First-principles data

Crystal	System	Method	Remark	(0/-1) acceptor level below the conduction band [eV]	(-1/-2) double acceptor level below the conduction band [eV]	(0/-1) acceptor level above the valence band [eV]	(-1/-2) double acceptor level above the valence band [eV]
interstitial O in amorphous In-Ga-Zn oxide (In:Ga:Zn = 1:3:6)	at a site where it rests at charge 0 as a peroxide ion, with O bonded to Ga at 1.94 Å, Ga at 1.97 Å, Zn at 2.35 Å, and O bonded to Zn at 2.06 Å, Zn at 2.32 Å, Zn at 2.49 Å	DD-PBE0	a learned potential made the glass; not checked against measurements, and a related check on crystals missed; a single hole may be bound too weakly; one site in one model; a lower form of another sort isn't counted	1.44	2.30	1.99	1.13